r²SCAN ΔSCF run on cuprite (Cu2O), O vacancy (VO), charge 0, atom: O with 4 Cu at 1.85 to 1.94 Å, 3.4 Å from the defect (remark: such values missed their lab check) finished: O 1s binding energy shift with respect to the pristine bulk = -0.31 eV, initial-state component of the oxygen 1s XPS chemical shift, referenced to the defect-free host = -0.18 eV, final-state relaxation contribution to the O 1s BE shift from the perfect-lattice value = -0.13 eV
transition-state theory on r²SCAN+rVV10 run on β-Si3N4(0001) with 6.0 OH and 6.0 NH per nm², carrying the product of O-H* + MoO2(acac)2 → O-MoO2(acac)* + Hacac, reaction MoO2(acac)* + H2 → MoHO(OH)(acac)*, 1.50 nm² cell, gas at 10 Pa (remark: not checked against measurements; the slab has a lower form; with estimated vibrations) finished: log10 A (s⁻¹), reaction from the adsorbed state, 250 °C = 9.6, log k (base 10, k in s⁻¹) for the surface reaction from the adsorbed state at 250 °C = -4.8
r²SCAN run on InGaZnO4 (amorphous, quench rate = 270 K/ps), O atom (bonded to 1 In, 1 Ga and 2 Zn; to 1 In, 1 Ga and 1 Zn without the defect; 3.72 Å from the defect) at interstitial H (charge +1; as a hydroxyl; nearest metals Ga at 2.4 Å, Zn at 2.4 Å, Zn at 2.6 Å, Zn at 2.9 Å and Zn at 3.2 Å) (remark: not checked against measurements; a learned potential made the glass; without the cell's charged background, about 0.2 eV higher per unit of positive charge; with the core hole its sign may differ) finished: O 1s binding energy shift in the initial-state approximation, relative to the O mean in the pristine film = 0.47 eV, defect-induced initial-state shift in the O 1s binding energy of the same atom = 0.80 eV
CCSD(T) with measured sublimation enthalpies and rev-vdW-DF2's formation energy of the solid run on reaction Ti(CH3)Cl3(g) + 21/2 SiH2Cl2(g) → TiSi2(s) + SiCl3CH3(g) + 6 SiHCl3(g) + 3/2 SiCl2(g) + 15/2 H2(g) finished: reaction enthalpy ΔH at T = 298 K = 0.00 eV
r²SCAN+rVV10 run on pristine Ru(0001), reaction Ru(EtCp)2 → C14H17Ru* + H* (by C-H scission; Ru(EtCp)2 = bis(ethylcyclopentadienyl)ruthenium) at a full inhibitor layer of (dimethylamino)trimethylsilane (bound by SiMe3(NMe2) → SiC5H14N* + ½ H2; 1.9 per nm²), less one molecule per cell,, 1.57 nm² supercell (remark: an unconfirmed saddle) finished: Bader charge of the reacting Ru atom at the transition state = 0.08 e, Bader charge of the reacting C atom at the transition state = -0.32 e, Bader charge of the reacting H atom at the transition state = -0.03 e
HSE06 ΔSCF on r²SCAN+rVV10 geometries run on hydrogen-passivated Si(100)-2×1 surface with a single H on every dimer atom, S atom (in F2S; bonded to 2 F, and to 2 Si of the surface) of reacted SF4 (split into F2S (on Si) and 2 × F (on Si)), 0.85 nm⁻² coverage (remark: not checked against measurements; other products may be lower; less sure, as electrons probably drifted into a level that the hole pulls down) finished: XPS chemical shift of S 2p3/2 vs. S bonded to 4 F in SF4(g) = -8.56 eV
harmonic transition-state theory on r²SCAN+rVV10//rev-vdW-DF2 run on reaction TiCpCl2* + AlH(CH3)2Cl* → TiHCpCl2* + Al(CH3)2Cl* on Al-terminated Al3Ti(110) (remark: the same calculation in rev-vdW-DF2 missed its lab check on barriers; may include the slab's own magnetism; a much lower path may exist) finished: log10 of the forward rate constant in site⁻¹ s⁻¹ at 200 °C and unit coverages = -2.6, log10 of the forward rate constant in site⁻¹ s⁻¹ at 300 °C and unit coverages = 0.1, log10 of the forward rate constant in site⁻¹ s⁻¹ at 400 °C and unit coverages = 2.0
transition-state theory on RPBE//r²SCAN+rVV10 run on amorphous SiO2 with a surface OH concentration of 4.1 × 10¹⁴ cm⁻², etch step (*O)2SiF2 + HF(g) + iPrOH(g) → (*O)SiF3 + *OH + CH3(CH(CH3)(OH))(g) (HF breaking the Si-O back bond, with iPrOH as the proton's relay; once the site has reacted with 1 HF), Si site with initial bond lengths Si-F 1.57, 1.58 Å and Si-O 1.60, 1.61 Å, breaking the 1.61 Å bond, 1.45 nm² cell (remark: r2SCAN+rVV10 missed its lab check on barriers; one patch of a glass that a learned potential made; one site of one small amorphous model; the products lie above the transition state; the surface is metastable, as it has a lower form) finished: log10 k (k in s⁻¹, reaction from the adsorbed state, 25 °C) = -0.4, log10 k (k in s⁻¹, reaction from the adsorbed state, 250 °C) = 5.4